DFT results

Q: What does r2SCAN on HSE06 geometries give for a complex of fluorine at the oxygen position and a hydrogen interstitial in baddeleyite (ZrO2) (charge +1, spin 1/2, on the O site with 3 Zr at a mean 2.09 Å, about C1 symmetry, nucleus: Zr with 7 O at 2.08 to 2.25 Å, 3.25 Å from the atom with the most spin) (remark: hardly checked against measurements for such a metal; this charge is never the stable one; the orbital term is left out, and may be large; the isotropic part lacks core polarization; in a test radical the isotropic part was over 25% off the all-electron value)?
A: The b(⁹¹Zr) (axial hf coupling, A∥ = a + 2b) is -4.82 MHz.